{"formula": "CrIrCo2", "sg": "Cmcm", "case": "(001)-oriented surface, d_slab = 4.0 Å", "xc": "r2SCAN meta-GGA", "remark": "doubtful: it includes the strain energy of another functional's geometry", "surface energy [J/m²]": 2.20}
{"formula": "CuSnSbSe3", "sg": "P2_1/m", "case": "(010)-oriented surface, d_slab = 8.0 Å", "xc": "r2SCAN meta-GGA", "ionization potential [eV]": 5.02}
{"formula": "PrNiZn", "sg": "P-62m", "xc": "LDA (VWN)", "density of states within about 0.4 eV of the Fermi level [states/eV per atom]": 2.945, "spin polarisation near the Fermi level [%]": 73.16, "largest spin moment on one atom [μB]": 1.916}
{"formula": "CsVSe2", "sg": "C2/c", "case": "(001)-oriented surface, d_slab = 8.0 Å", "xc": "r2SCAN meta-GGA", "net moment [μB per atom]": 0.50}
{"formula": "Tl4InI5", "case": "thin film exposing the (010) face, thickness ≈ 10 Å, Ag substituted for the outermost In", "xc": "HSE06 hybrid DFT", "electron affinity [eV]": 2.81}
{"formula": "Ti2Se3", "sg": "R-3", "xc": "r2SCAN meta-GGA", "density of states within about 0.4 eV of the Fermi level [states/eV per atom]": 0.650}
{"formula": "Ga2Al5P4As3", "sg": "R3m", "case": "Si_{P} (site 3 of 4), 1/16 substitution", "xc": "r2SCAN meta-GGA", "lattice constant a [Å]": 3.933, "lattice constant c [Å]": 67.66, "mean distance from the doped site to its 4 nearest neighbours [Å]": 2.429, "change in volume per atom [%]": 0.486}
{"formula": "SrIrSi", "sg": "P4/nmm", "case": "neutral Sr vacancy, 24-atom cell, from the pure elements", "xc": "HSE06 hybrid DFT", "remark": "doubtful: it includes the strain energy of another functional's geometry", "defect formation energy [eV]": 2.55}